* Sc3YAl2N6 in Cm, no. 8, C_N (site 6 of 6), doped with 5.56% carbon: DFT (PBEsol) total magnetization of the cell 0.998 μB, largest single-site spin moment (m_max) 0.300 μB
* Zr3GeO8 in P2/m: SevenNet-l3i5 (machine-learned potential) formation energy per atom -2.83 eV atom⁻¹
* AlBNP in P-6m2, no. 187: MACE-MPA-0+D3(BJ) (machine-learned potential) (remark: doubtful: it relaxed to a cell whose proportions differ from the given one's by over 8%) average volume per atom 13.0 Å3/atom
* HfVGe in I4/mmm, (001) surface, 14.4 Å film: DFT-LDA theoretical VBM–CBM gap 0.00 eV